Task: estimate the DFT (r2SCAN) result for the (013) surface of Mn₂Cu (Immm).
Answer: work function φ 4.54 eV

Q: What does DFT-PBEsol give for the (103) surface of FeRhAl₂ (P4/mmm)?
A: The work function φ is 4.57 eV.

Task: estimate the DFT (r2SCAN) result for the (310) surface of TiMo (Pm3̄m).
Answer: work function φ 3.72 eV

Q: What does DFT (r2SCAN) give for the (110) surface of ZrTi3Mn4Fe4 (P-4m2)?
A: The work function φ is 3.88 eV.

Q: What does DFT-PBEsol give for the (110) surface of Co₃Si (Cmcm)?
A: The work function φ is 4.43 eV.

Q: What does DFT (r2SCAN) give for the (110) surface of Ti₄As₃ (I4̄3d)?
A: The work function φ is 3.26 eV.

Task: estimate the DFT (r2SCAN) result for the (213̄0) surface of YCo (P6₃/mmc).
Answer: work function φ 3.14 eV

Task: estimate the DFT-PBEsol result for the (201) surface of MnGe (manganese monogermanide) (P2₁3).
Answer: work function φ 4.55 eV

Q: What does DFT (r2SCAN) give for the (111) surface of Co₈NiGe (Cmmm)?
A: The work function φ is 4.38 eV.

Task: estimate the DFT-PBEsol result for the (012) surface of Co₂Rh (Pnma).
Answer: work function φ 4.82 eV

Q: What does DFT (r2SCAN) give for the (10-14) surface of TcAlC2 (P63/mmc)?
A: The work function φ is 4.50 eV.

Task: estimate the DFT (r2SCAN) result for the (10-10) surface of Zr3Ti3MnSb2 (P-62m).
Answer: work function φ 3.80 eV

Q: What does DFT (r2SCAN) give for the (112) surface of Sc₃PtC₄ (Immm)?
A: The work function φ is 3.49 eV.

Task: estimate the DFT (r2SCAN) result for the (001) surface of Ni₁₃Pt₂ (P1̄).
Answer: work function φ 4.63 eV

Q: What does r²SCAN+rVV10 give for the (101̄) surface of Nb₂VSe₈S (P2₁/m)?
A: The work function φ is 5.17 eV.

Q: What does DFT (r2SCAN) give for the (101̄0) surface of ZrTiMn₃Si (P6₃mc)?
A: The work function φ is 4.16 eV.

Task: estimate the DFT-PBEsol result for the (310) surface of VMo (Pm-3m).
Answer: work function φ 3.96 eV

Task: estimate the DFT (r2SCAN) result for the (011) surface of Cr₃GaC (Cmcm).
Answer: work function φ 4.36 eV

Q: What does DFT (r2SCAN) give for the (211) surface of WMoB (P4/mbm)?
A: The work function φ is 4.75 eV.

Q: What does DFT (r2SCAN) give for the (211) surface of Mn₃Pd (Pm3̄n)?
A: The work function φ is 3.82 eV.

Measurements on CoSi (P213) find a work function of 4.87 eV (polycrystal).
Q: What does DFT (r2SCAN) give for the (102) surface of CoSi (cobalt monosilicide) (P2₁/c) (no spin)?
A: The work function φ is 5.05 eV.

Task: estimate the DFT (r2SCAN) result for the (130) surface of FeIr₅ (Cmmm).
Answer: work function φ 4.96 eV

Task: estimate the DFT (r2SCAN) result for the (110) surface of MoMn₂C (Pnma).
Answer: work function φ 4.21 eV

Q: What does DFT (r2SCAN) give for the (100) surface of Ru₅PdGa₆ (Immm)?
A: The work function φ is 4.74 eV.